| compound | symmetry | system | theory | remark | result | expt. |
|---|---|---|---|---|---|---|
| marcasite osmium dinitride | - | - | MS-B86bl | - | volume 9.1 Å³ per atom | - |
| Ca2Pd4SnGeSi2 | P4mm | 1 + 1 superlattice | r2SCAN | - | ΔHf -0.75 eV/atom | - |
| ClCuINa | P3m1 | - | PBEsol | - | ΔHf -0.98 eV/atom | - |
| GaNiPdSiSr | P4/nmm | 1/1 SL | r2SCAN | - | ρ 6.461 g/cm^3; mean nearest-neighbour (NN) spacing 2.605 Å; cell length a 4.185 Å; c 10.29 Å; mean nearest-neighbour (NN) distance of palladium for a coordination number of 4 2.589 Å; mean nearest-neighbour (NN) distance of nickel for a coordination number of 4 2.333 Å | - |
| In4Sb | P-3m1 | - | PBEsol | - | ΔHf 0.04 eV/atom | - |
| calcium aluminum tin germanide Ca₂Al₄SnGe | Cmmm | - | PET-OMAD-S (machine-learned potential) | - | ΔHf -0.26 eV/atom | - |
| Nb6AlSb | F4132 | 2 + 2 superlattice | SevenNet-0 (machine-learned potential) | - | bulk elastic modulus 181 GPa | - |
| CoGe₂PdPt₆Si₂ | Pm | 1/1 SL | PBEsol | - | ρ 14.73 g/cm^3; mean nearest-neighbour (NN) spacing 2.400 Å; cell length a 6.101 Å; b 3.798 Å; c 7.484 Å; lattice parameter β (conventional cell) 92.12 ° | - |
| La2Y2Mg2AlGa | P4mm | 1 + 1 superlattice | PET-OMat-S (machine-learned potential) | - | Voigt–Reuss–Hill shear modulus 22.30 GPa; aggregate Young's modulus Y (VRH) 56.88 GPa; elastic tensor component C11 88.97 GPa; elastic tensor component C12 7.11 GPa; elastic tensor component C13 35.91 GPa; elastic tensor component C33 47.55 GPa | - |
| Cd₂Pb₂S₃Se | R3m | - | HSE06 | - | cell length a 4.075 Å; c 39.95 Å; ρ 7.061 g/cm^3; mean nearest-neighbour (NN) spacing 2.824 Å; mean nearest-neighbour (NN) distance of cadmium for a coordination number of 6 2.790 Å | - |
| tantalum | Im3̄m | - | MS-B86bl | - | mean density of states in a window of roughly ±0.4 eV centred on EF 1.317 states/eV per atom | - |
| S₄SeSr₆Te | C2 | - | M08-SO | - | calculated bandgap energy 4.63 eV | - |
| vanadium tungsten boride VWB₂ | Imm2 | - | r2SCAN-L | doubtful: it includes the strain energy of another functional's geometry | ΔHf 0.09 eV/atom | - |
| Ba3STe2 | P-3m1 | - | PBEsol | - | direction-averaged hole mass mh (harmonic mean) 0.412 m0 | - |
| Cu3Au-type Cu₃Pt | - | - | PBEsol | - | calculated bandgap energy 0.00 eV | band gap 0 eV (ordered L1_2, metallic, no gap) |
| ClH₂I₃Lu₂ | P3m1 | - | HSE06+BSE | - | refractive index at 589 nm including excitonic effects 2.488 | - |
| tantalum niobium boride TaNbB₄ | P6/mmm | 1/1 SL | BEEF-vdW | - | elastic tensor component C44 218.7 GPa; νH 0.220; longitudinal sound velocity vl (polycrystalline) 7.751 km/s; polycrystalline transverse sound velocity 4.646 km/s; θD^el 728.9 K | - |
| La2AuZnSiGe | P3m1 | 2 + 2 superlattice | PBEsol | - | mean density of states in a window of roughly ±0.4 eV centred on EF 0.652 states/eV per atom | - |
| IrCd2Sn2 | Aea2 | 1 + 1 superlattice | TASK | - | mean density of states in a window of roughly ±0.4 eV centred on EF 0.435 states/eV per atom | - |
| intermetallic NiSnBi₂ | P3m1 | - | MACE-MPA-0 (machine-learned potential) | - | bulk elastic modulus 40 GPa | - |
| CoNi₃S₂Se₂ | P4̄2m | 2/2 SL | r2SCAN+rVV10 | - | ΔHf -0.37 eV/atom | - |
| intermetallic NaSrZnBi | F4̄3m | - | PBEsol | - | volume 28.6 Å³ per atom | - |
| strontium cadmium indium silicide Sr₄CdInSi₂ | Pmm2 | 2/2 SL | PBEsol | - | ΔHf -0.39 eV/atom | - |
| intermetallic HfTiAg₂ | P2₁/m | 2/2 SL | r2SCAN-L | doubtful: it includes the strain energy of another functional's geometry | ΔHf -0.03 eV/atom | - |
| Co₂FeMn₄Pd₄Pt | P1 | 4/4 SL | PBEsol | doubtful | mean nearest-neighbour (NN) distance of palladium for a coordination number of 12 2.676 Å | - |
| Mg₂SSe₃Zn₂ | Fmm2 | 1/1 SL | GLLB-SC | - | CBM effective mass 0.20 m0 | - |
| indium(I) selenide | R3̄m | - | PET-MAD-S 1.6 (machine-learned potential) | - | ΔHf -0.38 eV/atom | - |
| K2ScInO4 | P-6m2 | 2 + 2 superlattice | HSE06 | - | ρ 4.431 g/cm^3; mean nearest-neighbour (NN) spacing 2.318 Å; cell length a 3.263 Å; c 24.54 Å; mean nearest-neighbour (NN) distance of indium for a coordination number of 6 2.206 Å; mean nearest-neighbour (NN) distance of scandium for a coordination number of 6 2.168 Å | - |
| intermetallic Ta₅V₅Cu₂ | Pmmm | 1/1 SL | PBEsol | - | bulk elastic modulus 193 GPa | - |
| tantalum iron phosphide Ta₄FeP | P4/mcc | - | HSE06 | - | mean density of states in a window of roughly ±0.4 eV centred on EF 0.523 states/eV per atom | - |
| U2SbAsSe2 | P-4m2 | 1 + 1 superlattice | HSE06 | - | mean density of states in a window of roughly ±0.4 eV centred on EF 0.374 states/eV per atom; electron spin polarization in an energy window around EF 62.10 %; largest local spin magnetic moment μ_spin 2.469 Bohr magnetons | - |
| VPdIr2Pt2 | Cm | 2 + 2 superlattice | r2SCAN | - | mean nearest-neighbour (NN) distance of platinum for a coordination number of 12 2.747 Å; mean nearest-neighbour (NN) distance of iridium for a coordination number of 12 2.720 Å | - |